Computed values

[GGA-PBEsol] Si(100)-(2×1), with one H on each dimer atom, band of the symmetric C-H stretch of CH3 bonded to C (6 modes per cell) at the reacting site after the step Si-H* + Mo(NtBu)2(NMe2)2 → Si-Mo(NtBu)2(NMe2)* + HNMe2, 1.2 nm² cell (remark: not checked against measurements; the product may have lower forms; rough, from few k-points): infrared intensity per cell, sum of the two in-plane polarizations = 130 km/mol
[GGA-PBEsol] OH-terminated α-cristobalite SiO₂(101) with 4.9 single Si-OH groups per nm², band of the O-H stretch of OH bonded to Hf (the 2nd highest in wavenumber of 3 such; one mode per cell) at the reacting site after the step O-Hf(NEtMe)(OH)2* + H2O → O-Hf(OH)3* + HNEtMe (earlier: Hf(NEtMe)4 binds at O-H and loses NEtMe as HNEtMe, then H2O replaces the grafted group's NEtMe with OH, releasing HNEtMe (twice)), 1.6 nm² cell (remark: not checked against measurements; the product may have lower forms; rough, from few k-points): infrared intensity per cell, sum of the two in-plane polarizations = 140 km/mol
[rev-vdW-DF2] bare Ru(0001), band of the antisymmetric deformation of CH3 bonded to N (the lower in wavenumber of 2 such; one mode per cell) at the reacting site after the step NMe2* → MeN=CH2* + H* (earlier: NMe2 is adsorbed alone), 1.0 nm² cell (remark: not checked against measurements; the product may have lower forms): IR intensity per cell with the field normal to the surface = 0.0 km/mol
[rev-vdW-DF2] hydroxylated α-Al2O3(0001), with 15.3 bridging OH per nm², band of the bend of OH bonded to two Al (the highest in wavenumber of 3 such; one mode per cell) at the reacting site before the step O-SiMe3* + Al2Me6 → O-Al2Me5* + SiMe4 (earlier: SiMe3(NMe2) binds at O-H and loses NMe2 as HNMe2), 1.4 nm² cell (remark: not checked against measurements): IR intensity per cell with the field normal to the surface = 57 km/mol
[r²SCAN+rVV10] a-InGaZnO₄ terminated by OH at an areal density of 6.9 nm⁻², band of the O-H stretch of OH bonded to Ga and In (one mode per cell) at the reacting site before the step O-SiH2(NEt2)* + H2O → O-SiH2(OH)* + HNEt2 (earlier: SiH2(NEt2)2 binds at O-H and loses NEt2 as HNEt2), 1.2 nm² cell (remark: not checked against measurements; one small patch, and a learned potential made the glass): IR intensity per cell with the field normal to the surface = 16 km/mol
[GGA-PBEsol] aminated m-HfO₂(001) carrying 3.8 μ2-NH₂ and 3.8 μ2-OH per nm², band of the Mo-Cl stretch of Cl bonded to Mo (mixed with the skeletal bend at Hf bonded to N and six O; one mode per cell) at the reacting site after the step N-H* + MoO2Cl2 → N-MoO2Cl* + HCl, 1.1 nm² cell (remark: not checked against measurements; the product may have lower forms; less sure, as it couples to atoms that were held; rough, from few k-points): infrared intensity per cell, sum of the two in-plane polarizations = 59 km/mol
[rev-vdW-DF2] clean Ir(111) surface, band of the antisymmetric C-H stretch of CH3 bonded to N (the 3rd highest in wavenumber of 3 such; 3 modes per cell) at the reacting site after the step Hf(NMe2)4 → Hf(NMe2)3* + NMe2*, 1.0 nm² cell (remark: not checked against measurements; the product may have lower forms): IR intensity per cell with the field normal to the surface = 17 km/mol
[r²SCAN+rVV10] clean Rh(111) surface, band of the bend of CH bonded to two C and Rh (the 2nd highest in wavenumber of 6 such; one mode per cell) at the reacting site before the step C5H5* + H* → CpH (earlier: CpH dissociates at a bond to H), 1.0 nm² cell (remark: not checked against measurements): IR intensity per cell with the field normal to the surface = 0.0 km/mol